DFT results

We ran DFT-PBEsol on interstitial C at the Σ3 (112)[1-10] symmetric tilt grain boundary in CsCl-type RuAl (1.15 solute atoms per nm²) (remark: not checked against measurements) and found that its segregation energy at the most favourable site relative to the corresponding bulk RuAl site, negative if bound is -1.39 eV.